DFT results

MACE-MPA-0 (machine-learned potential) run on monoclinic Pb3Cd2Se5 (C2/m), under biaxial strain of +2% in the (001) plane finished: energy relative to the unstrained cell = 5.676 meV/atom, mean in-plane stress, positive in tension = 1.609 GPa